First-principles data

When the Bi2Sn3Te6(10-1) surface (C2/m) is calculated with r2SCAN+rVV10, the surface energy is 0.29 J/m². When the In5S7(001) surface (C2/m) is calculated with r2SCAN, the surface energy is 0.24 J/m². We ran r2SCAN+rVV10 on the (112) surface of Ag2CuSbTe4 (I-42m) and found that its surface energy is 0.36 J/m². We ran r2SCAN on the BiO6ScTe(2-1-14) surface (P-31c) and found that its surface energy is 0.96 J/m².